formula  symmetry  system  theory  remark  computed band gap E_g [eV]
intermetallic Zr2CoGa3  -  slab model of the (10-10) surface, thickness: approx. 9 Å, indexing: ordered cell, substitution: Si for outermost Ga  HSE06 hybrid DFT  -  0.00
intermetallic CrAl4  -  slab model of the (101) surface, ~12 Å slab cut parallel to the {215} planes of the tetragonal parent structure  vdW-DF-cx  doubtful  0.00
IrB3  P-6m2  (11-20) surface, 5.8 Å film  HSE06 hybrid DFT  -  0.00
W2Mo8Cr  C2/m  (100) surface, 7.6 Å film  HSE06 hybrid DFT  -  0.00